Simulation summary

1. 2×1 reconstruction of the clean Si(001) surface, reaction SiHCl3(g) → SiCl3* + H* (dissociative adsorption) at the two atoms of one dimer (bare Si and bare Si), 2.36 nm² cell: transition-state theory on RPBE//r2SCAN+rVV10 (remark: r2SCAN+rVV10 missed its lab check on barriers) log10 r (r in s⁻¹ per free site), from the gas phase at 1 Torr and 400 °C -3.7, log10 r (r in s⁻¹ per free site), from the gas phase at 1 Torr and 600 °C -2.5, log10 r (r in s⁻¹ per free site), from the gas phase at 1 Torr and 800 °C -1.7, log10 r (r in s⁻¹ per free site), from the gas phase at 1 Torr and 1000 °C -1.1